Computed values

formula & symmetry & case & functional & remark & E$_{f}$ [eV per atom] \\
\hline
Ca$_{2}$NbBiO$_{6}$ & R3 & - & MS2 & doubtful: it includes the strain energy of another functional's geometry & -2.59 \\
ScIn2Se4 & Imma & - & SevenNet-l3i5 (machine-learned potential) & - & -0.91 \\
Zr3PdSi3 & C2/m & - & r2SCAN meta-GGA & - & -0.98 \\
Mg$_{2}$PbZn$_{2}$Te$_{5}$ & R3m & - & DFT (PBEsol) & - & -0.48 \\
Fe$_{5}$Pb & Cmmm & - & r2SCAN meta-GGA & - & 0.27 \\
Ni$_{2}$CuGa & P4/mmm & - & DFT-LDA & - & -0.32 \\
Li3Y3Pd2PtSi3 & Imm2 & - & AM05 & doubtful: it includes the strain energy of another functional's geometry & -0.76 \\
TiCo$_{2}$NiSi$_{5}$ & P3m1 & - & r2SCAN meta-GGA & - & -0.48 \\
TiMnPtZn & I-4m2 & - & HSE06 hybrid DFT & doubtful: it includes the strain energy of another functional's geometry & -0.53 \\
Ga$_{2}$AlNSb$_{2}$ & P3m1 & - & BEEF-vdW & - & 0.15 \\
ZrCoCu$_{4}$ & F-43m & - & MS1 & doubtful: it includes the strain energy of another functional's geometry & -0.17 \\
VPt$_{2}$S$_{4}$Te$_{2}$ & C2/m & - & DFT-LDA & doubtful: it includes the strain energy of another functional's geometry & -0.44 \\
Sc$_{5}$Co$_{4}$Pd & P4/mmm & - & optB86b-vdW & doubtful: it includes the strain energy of another functional's geometry & -0.51 \\
CsSnS$_{3}$ & P-1 & - & HSE06 hybrid DFT & doubtful: it includes the strain energy of another functional's geometry & -0.77 \\
ordered TaW$_{0.5}$Mo$_{2.5}$ & I4/mmm & - & r2SCAN+SOC & - & -0.14 \\
TiCu$_{2}$Al & Pm-3m & - & r2SCAN meta-GGA & - & -0.24 \\
barium zinc tungstate & Fm-3m & - & DFT (PBEsol) & - & -2.57 \\
Hf4Pt3Pd & Pm & - & DFT-LDA & - & -1.05 \\
Cr$_{2}$Co & Fd-3m & - & LAK & doubtful: it includes the strain energy of another functional's geometry & 0.92 \\
CsNa$_{2}$P & Fm-3m & - & MACE-MPA-0 (machine-learned potential) & - & -0.17 \\
SnGe$_{3}$Si$_{10}$ & R3m & - & r2SCAN meta-GGA & - & 0.06 \\
TaPtSe4 & P2/m & - & r2SCAN meta-GGA & doubtful: it includes the strain energy of another functional's geometry & -0.57 \\
Nb$_{10}$Pb$_{7}$ & P-31m & - & TM & - & 0.23 \\
C6H14N4O4Te2 & P-1 & - & r2SCAN+D3(BJ)-ATM & - & -0.36 \\
Ta$_{5}$Sb & Cmmm & - & r2SCAN meta-GGA & - & -0.06 \\
PbSi$_{6}$C$_{3}$Ge$_{4}$ & R3m & - & HSE06 hybrid DFT & doubtful: it includes the strain energy of another functional's geometry & 0.45 \\
ZrPd$_{4}$Au$_{4}$ & I4/mmm & - & r2SCAN meta-GGA & - & -0.42 \\
Hf$_{3}$BN$_{2}$ & Immm & - & DFT-LDA & doubtful: it includes the strain energy of another functional's geometry & -1.67 \\
LiNbN$_{2}$ & R-3m & - & DFT (PBEsol) & - & -0.83 \\
KNaBeGeF$_{6}$ & R3 & - & r2SCAN meta-GGA & - & -2.90 \\
YInS$_{3}$ & Cmc2$_{1}$ & - & rev-vdW-DF2 & - & -1.43 \\
Ti$_{2}$Co$_{2}$SiGe & Pm & ordering with Pm symmetry, 42% of pairs unlike & HSE06 hybrid DFT & doubtful: it includes the strain energy of another functional's geometry & -0.56 \\